Simulation summary

- gas-phase dissociative electron attachment e⁻ + Zr(MeCp)2Me → Zr(MeCp)Me + MeCp⁻: ωB97M-V//ωB97X-D3(BJ) (remark: not checked against measurements) minimum energy thermochemically required for the reaction at 0 K 3.16 eV
- amorphous HfO2 with 6.7 OH/nm², reaction O-H* + HfCp(NMe2)3 → O-Hf(C5H5)(NMe2)2* + HNMe2 (HfCp(NMe2)3 = (cyclopentadienyl)tris(dimethylamido)hafnium) at a full inhibitor layer of ethanethiol (bound by EtSH + OH* → C2H5S* + H2O; 3.3 per nm²), 1.19 nm² cell: r²SCAN+rVV10 (remark: a surface atom is drawn up, over an unknown barrier; an unconfirmed saddle; one patch of a glass that a learned potential made) TS bond length of the reacting H–N pair 1.47 Å, TS bond length of the reacting Hf–O pair 2.31 Å, TS bond length of the reacting O–H pair 1.09 Å, TS bond length of the reacting Hf–N pair 2.21 Å
- an O vacancy near the interface of nitrided SiO2 on the polar faces of 4H-SiC, 3.9 Å into the amorphous SiO2 from interface 1, the Si face, (0001), of 4H-SiC against nitrided SiO2, at a site bonded to 2 Si: HSE06 (remark: one site in one model; this method missed its lab check) isotropic hyperfine coupling constant A_iso of the 29Si nucleus with the most spin density, charge state -1 -1065.0 MHz
- gas-phase dissociative ionization e⁻ + NEt3 → CH3CHN(CH2CH3)2 + H⁺ + 2 e⁻, parent molecule: triethylamine: r²SCAN-D4//ωB97X-D3(BJ) minimum energy thermochemically required for the reaction at 0 K 17.18 eV
- aqueous half-reaction [SnF3(OH)(H2O)2] + 2 e⁻ ⇌ [SnF3(OH)]²⁻ + 2 H2O: ωB97M-V/C-PCM//B3LYP-D4 with no outer waters and a literature proton hydration energy (remark: the same calculation in ωB97M-V/SMD missed its lab check) standard redox potential (vs. SHE) -0.20 V
- an isolated pair of neutral He and As atoms, lowest electronic state found, relative to the separate atoms: scalar-relativistic Hartree-Fock (remark: not checked against measurements) V(r = 0.3 Å) 554.3 eV, V(r = 0.35 Å) 385.3 eV, V(r = 0.4 Å) 280.4 eV, V(r = 0.45 Å) 210.9 eV, V(r = 0.5 Å) 161.7 eV, V(r = 0.6 Å) 96.90 eV
- amorphous indium gallium zinc oxide with an atomic ratio of In:Ga:Zn = 1:4:1, Ga atom (bonded to 4 O; 3.77 Å from the defect) at an O vacancy holding one H (charge +1; as H on metal; the missing O was bonded to 1 In and 2 Ga; nearest metals Ga at 1.9 Å, In at 2.5 Å, Ga at 2.9 Å, Ga at 2.9 Å and Ga at 3.3 Å): LAK on r²SCAN geometries (remark: such values missed their lab check; a learned potential made the glass; the sign means little, as η is near 1) C_Q (e²qQ/h) of ⁷¹Ga -16.1 MHz
- wurtzite gallium nitride, germanium replacing nitrogen (GeN), charge 0, spin 1/2, about C1 symmetry, nucleus: Ga with 3 N at 1.93 to 1.96 Å and 1 Ge at 2.26 Å, 2.26 Å from the atom with the most spin: HSE06 ⁶⁹Ga nuclear quadrupole coupling eQV_zz/h 9.85 MHz, EFG asymmetry parameter η 0.21, integrated spin magnetization in the atom's Voronoi volume 0.038 electrons, s contribution to the site's PAW-sphere spin magnetisation 0.002 electrons, local p-channel spin population (PAW-sphere projection) 0.018 electrons, Nd↑ − Nd↓ in the atom's PAW sphere 0.008 electrons
- reaction Ti(CH3)2Cp2(g) + 2 SiH3N(CH3)2(g) → TiSi2(s) + 2 CH3NCH2(g) + 6 C2H4(g): r²SCAN+rVV10//rev-vdW-DF2 (remark: this method missed its lab check, putting depositions too far uphill) ΔE_elec of reaction 4.19 eV, Gibbs reaction energy at 200 °C, all gases at 1 bar each 0.44 eV, Gibbs reaction energy at 300 °C, all gases at 1 bar each -0.34 eV, Gibbs reaction energy at 400 °C, all gases at 1 bar each -1.10 eV
- SiF3N(CH3)2* → N(CH3)2* + SiF3* on Si-terminated tetragonal MoSi2(112): harmonic transition-state theory on RPBE//rev-vdW-DF2 (remark: the reactant is unbound in this method, so this means little) log10 k_fwd (s⁻¹) at 200 °C 3.7, log10 k_fwd (s⁻¹) at 300 °C 5.1, log10 k_fwd (s⁻¹) at 400 °C 6.1
- the reaction Ru(CH2CHCHCH2)(PhEt)* → Ru(CH2CHCCH2)(PhEt)* + H* on Ru(10-15), PhEt: ethylbenzene: harmonic transition-state theory on optB88-vdW//rev-vdW-DF2 (remark: the same calculation in rev-vdW-DF2 missed its lab check on barriers) log10 k_fwd (s⁻¹) at 200 °C 5.6, log10 k_fwd (s⁻¹) at 300 °C 6.8, log10 k_fwd (s⁻¹) at 400 °C 7.6, base-10 logarithm of the per-site reverse rate constant in s⁻¹ at 300 °C and unit coverages -4.1, log10 of the probability of reaction per surface impingement from the gas at 300 °C 0.0
- Si2N2O with an amorphous structure, one N2 molecule, at one cell's lowest site, centred 2.62 Å from the nearest atom of the undisturbed glass, closest contact N to N 2.71 Å, at rest: r²SCAN+rVV10 (remark: a learned potential made the glass; for the intact gas, which may also react with the glass) maximum guest harmonic frequency in the frozen-host approximation 2490 cm^-1, 2nd largest harmonic wavenumber of the guest species with the host immobilized 230 cm^-1, 3rd highest harmonic eigenfrequency of the guest with the glass immobilised 180 cm^-1, ω_harm of the guest (4th highest mode, fixed host) 160 cm^-1, ω_harm of the guest (5th highest mode, fixed host) 120 cm^-1, ω_harm of the guest (6th highest mode, fixed host) 110 cm^-1
- zinc blende gallium arsenide (F-43m), oxygen replacing arsenic (OAs), charge -1, O relaxed off the site, no free-carrier scattering, 1e20 defects/cm³: PBEsol (partly with r²SCAN force constants) + T-matrix and Boltzmann transport (remark: the same calculation in r2SCAN missed its lab check on dopants that give free carriers; from a small supercell, whose images affect the defect strongly; rough, as an atom is too loosely held to be harmonic) mode-averaged phonon scattering rate at 0.5 THz due solely to defect-induced mass disorder 0.0093 ns⁻¹, mode-averaged phonon scattering rate at 1 THz due solely to defect-induced mass disorder 0.16 ns⁻¹, mode-averaged phonon scattering rate at 1.5 THz due solely to defect-induced mass disorder 1.1 ns⁻¹, mode-averaged phonon scattering rate at 2 THz due solely to defect-induced mass disorder 5.6 ns⁻¹, mode-averaged phonon scattering rate at 3 THz due solely to defect-induced mass disorder 23 ns⁻¹, mode-averaged phonon scattering rate at 4 THz due solely to defect-induced mass disorder 6.6 ns⁻¹
- polar orthorhombic Hf0.5Zr0.5O2 (space group Pca2_1) with 12.5% of the cations replaced by Ga and 12.5% by Nb, stress-free, one quasi-random Hf12Zr12Ga4Nb4O64 cell, single domain, axis 1 the long one and 3 along the polarization as counted from fluorite: r2SCAN (remark: not checked against measurements; the polar phase is strongly distorted) C11 171 GPa, C22 340 GPa, C33 341 GPa, C23 111 GPa, C13 30 GPa, C12 75 GPa
- pair of neutral Al and Si atoms in vacuum, lowest electronic state found, the interaction energy over the bare nuclei's repulsion: scalar-relativistic r²SCAN (remark: not checked against measurements) interatomic screening function at 0.125 Å separation 0.447, interatomic screening function at 0.15 Å separation 0.396, interatomic screening function at 0.2 Å separation 0.310, interatomic screening function at 0.25 Å separation 0.244, interatomic screening function at 0.3 Å separation 0.195, interatomic screening function at 0.35 Å separation 0.160
- second transition state in the aqueous cleavage of the Si-F bond of Si(SiH3)3-F (a cluster model of silicon after a halogen's etch) by water (helped by HF), 3 further explicit waters, etchant at 1 mol/L, associative path; at this point: Si-F breaks and H transfer: ωB97M-V/SMD//B3LYP-D4 Wiberg bond index of the Si–F bond to the leaving group 0.20, IAO charge on the central Si atom 0.47 e, leaving-fluorine IAO charge -0.62 e
- Mo(110) with adsorbed CH2CHC(O)CCHC: rev-vdW-DF2 sum of net atomic Bader charges over the adsorbate -2.64 e, adsorption-induced work function change at a coverage of one adsorbate per 1.12 nm² -0.33 eV, highest unscaled harmonic adsorbate frequency ω_max 3050 cm^-1
- C (Fd-3m), interstitial Pt: r²SCAN with HSE06 band edges (remark: a lower state may be missing; a charge may not be stable) q_min (lowest stable charge state) -2 e
- gaseous WCl(OiPr)5: PBE0-D3(BJ) molecular dipole moment 2.27 D, energy of the highest occupied molecular orbital -7.39 eV, calculated HOMO–LUMO gap 5.60 eV, zero-point energy (ZPE) 1297.3 kJ mol⁻¹, standard molar entropy at 298 K 810 J/(mol K), harmonic ν̃ of the most intense IR band 1018 cm^-1
- gas-phase reaction Hf(MeCp)2(CH3)2 + cyclo[NHSiH2NHSiH2] → Hf(cyclo[NSiH2NHSiH2])(MeCp)2(CH3) + CH4, second reactant: a molecular model of a silazane ring of two Si; surface modeled: silicon nitride: PW6B95-D3(BJ)//ωB97X-D3(BJ) (remark: not checked against measurements; a structure keeps a stray imaginary mode) 298 K activation enthalpy for the singlet channel measured from the separated-reactant asymptote 37.1 kJ mol⁻¹
- noncentrosymmetric orthorhombic Pca2₁ polymorph of ZrO2, (001) film at +3% biaxial strain: LDA (remark: not checked against measurements) ⟨ε^S⟩, static relative permittivity 28.1, static dielectric constant normal to the film at fixed strain 28.2, orientationally averaged ε∞ 5.51, long-axis (a) static dielectric constant, strain-clamped 23.2, εb at fixed strain (static) 32.9, static k value along the polar c axis at fixed strain 28.2
- the reaction RuHCl(CO)3* → RuCl(CO)3* + H* on Al-terminated RuAl(100): rev-vdW-DF2 (remark: this method puts whole depositions too far uphill) reaction energy with each species adsorbed separately -0.08 eV
- reaction Ni(iPr-dad)2(g) + 2 SiH4(g) → NiSi2(s) + 4 CH3C(CH2)NH2(g) + 2 C2H4(g) + 2 H2(g), iPr-dad: 1,4-diisopropyl-1,4-diazabutadiene: r²SCAN+rVV10//rev-vdW-DF2 (remark: this method missed its lab check, putting depositions too far uphill) ΔE_elec of reaction 0.49 eV, Gibbs reaction energy at 200 °C, all gases at 1 bar each -3.62 eV, Gibbs reaction energy at 300 °C, all gases at 1 bar each -4.46 eV, Gibbs reaction energy at 400 °C, all gases at 1 bar each -5.31 eV
- AlN(0001) fully covered by NH2 and NH3 in a 3:1 ratio, one per top Al site, reaction N-H* + MoO2(acac)2 → N-MoO(OH)(acac)2* (MoO2(acac)2 = bis(acetylacetonato)dioxomolybdenum), 1.00 nm² cell: r²SCAN+rVV10 (remark: this method missed its lab check on barriers; a higher saddle may lie on the way; crowded by its periodic images; other bonds change too; the polar slab has an unscreened field) reaction barrier from the adsorbed state 1.24 eV, ETS relative to the separated reactants 0.21 eV
- titanium carbide (TiC) (Fm-3m), slip by 1/2[110] on (001): r2SCAN slip vector magnitude 3.060 Å
- reaction 6 Pt(CH2CHCH2)2(g) + 5 SiH3N(CH3)2(g) → Pt6Si5(s) + 12 CH3CHCH2(g) + 4 HN(CH3)2(g) + CH3NCH2(g): ωB97M(2) with measured sublimation enthalpies and rev-vdW-DF2's formation energy of the solid (remark: the same calculation in ωB97M-V missed its lab check) ΔH_298K for the reaction -16.42 eV
- NH3(ads) → NH2(ads) + H(ads) on acetylacetonate-covered Rh(111) (1.3 ligands/nm²), 1.57 nm² cell, acac: acetylacetonate: RPBE//rev-vdW-DF2 (remark: any barrier to entering the layer is left out) Ea,app (from the gas-phase reactant) 0.86 eV
- Co(0001) with adsorbed SiH2(CH3)2: rev-vdW-DF2 (remark: some starts fell apart, so it may be short-lived) ΔE_ZPE upon adsorption 0 eV, sum of net atomic Bader charges over the adsorbate -0.04 e, adsorption-induced work function change at a coverage of one adsorbate per 0.85 nm² -0.04 eV, highest unscaled harmonic adsorbate frequency ω_max 3014 cm^-1
- (101) surface of α-cristobalite SiO2 with a single-silanol density of 4.9 nm⁻², Ga atom (in Cl3GaHHfO2; bonded to 2 O, and to 2 O of the surface) of the adsorbed product of the step Ga-O-H* + HfCl4 → Ga-O-HfCl3* + HCl (earlier: GaMe3 binds at O-H and loses Me as CH4, then H2O replaces the grafted group's Me with OH, releasing CH4 (twice)), coverage 0.61 per nm²: HSE06 ΔSCF on r²SCAN+rVV10 geometries (remark: its lab check passed, but had no case like this; its calibration, in a metal, may not carry over; the product may have lower forms) Ga 2p3/2 binding energy (referenced to the vacuum level of the adsorbate-free surface, calibrated to one measured line) 1124.11 eV
- amorphous indium gallium zinc oxide with an atomic ratio of In:Ga:Zn = 1:3:2, O atom (neighbours Ga at 1.88 Å (which has 5 O), Ga at 2.01 Å (5 O), Ga at 2.03 Å (5 O), Zn at 2.18 Å (5 O)), defect-free, quenched sample 7: HSE06 ΔSCF on r²SCAN geometries (remark: not checked against measurements; a learned potential made the glass) O 1s XPS binding energy shift vs. the mean over O atoms in the defect-free film -0.13 eV
- gaseous [NiBr2]2: ωB97M(2)//PBE0-D3(BJ) (remark: a ground state's spin is unsure) energy of the quintet relative to the singlet 3.2 kJ/mol
- [Mo(H2O)6]³⁺ + NO3⁻ ⇌ [Mo(NO3)(H2O)5]²⁺ + H2O in water, ligand, in any protonation state: nitrate: ωB97M-V/SMD//B3LYP-D4 with 12 explicit outer waters (remark: this method missed its lab check; the method's mean absolute error on like measurements is 1.8 log units) log stability constant (log₁₀ K) at 25 °C 1.6, standard Gibbs free energy of reaction at 25 °C -9.1 kJ mol⁻¹